Computed values

- Au₃Rb₃P₂ (space group R3̄m): r²SCAN+rVV10 volume 28.3 Å³/atom
- CuTeSeBr (space group P2₁2₁2₁): DFT-HSE06 calculated least direct gap 1.72 eV, calculated band gap with spin-orbit coupling 1.49 eV
- Ca₂NI (space group R3̄m): DFT-PBE volume 23.1 Å³/atom
- Cu₂AgCsTe₂ (space group C2/m): r²SCAN+rVV10 magnetic moment 0.00 μB/atom
- CuSrSF (space group P4/nmm): DFT-r2SCAN electronic permittivity by r2SCAN 4.91
- NbTlO₄ (space group I4₁md): r²SCAN+rVV10 volume 12.9 Å³/atom
- Cr₂O₃ (space group R3̄c): DFT-r2SCAN largest atomic moment 2.35 μB, magnetisation 0.00 T, lead of parallel spins over the best other order -72 meV per magnetic atom [lab value: ordered moment 2.76 μB (corundum, for Cr)]
- PtOF₂ (space group Cmc2₁): r²SCAN+D4 formation energy -1.14 eV/atom